Simulation summary

ordered Zn0.5Cd1.5As2O7 [P1, #1] / MACE-MPA-0 (machine-learned potential) (remark: doubtful: the cell and its end members may not have kept one structure) / excess enthalpy over a mechanical mixture of P-1 Zn2As2O7 and P-1 Cd2As2O7: 1.493 meV/atom